First-principles data

At the PET-OMat-S (machine-learned potential) level, tetragonal TlFe7N2 in P4/mmm (remark: without LO-TO splitting) shows a highest zone-center phonon of 634 cm⁻¹.